First-principles data

1. InGaAsSb in P3m1, no. 156, (11-20) surface, slab thickness = 4.3 Å: optB88-vdW electron affinity 3.69 eV
2. LiWF6 in Fm-3m, no. 225, substitutional Br impurity at the F site (Br_{F}), 1 of 24 replaced: HISS mean density of states in a window of roughly ±0.4 eV centred on EF 0.343 states/eV per atom
3. BaPtGa3, (100)-oriented film, around 11 angstroms thick, outermost gallium swapped out for aluminum: GGA-PBEsol mean density of states in a window of roughly ±0.2 eV centred on EF 0.641 states/eV per atom
4. Nb2ZnAl3 in P63/mmc, no. 194, (10-10) surface, slab thickness = 13.3 Å: r2SCAN meta-GGA E_vac − EF 4.21 eV
5. YTaN2 in R-3m: r2SCAN meta-GGA cell length a 3.234 Å, lattice constant c 16.10 Å
6. Y8PTe4Se3 in R-3m, no. 166, neutral vacancy on the Y sublattice (V_{Y}) (next to 3 Se and 3 Te), 32 atoms per supercell, pure elements as reference: GGA-PBEsol E_f 1.26 eV
7. Rh in R-3m, no. 166, (0001) surface, slab thickness = 6.5 Å: HSE06 hybrid DFT (remark: doubtful: it includes the strain energy of another functional's geometry) surface formation energy 1.94 J/m^2
8. Ca2RhNiGe2 in P-4m2, no. 115: TASK mean density of states in a window of roughly ±0.4 eV centred on EF 0.705 states/eV per atom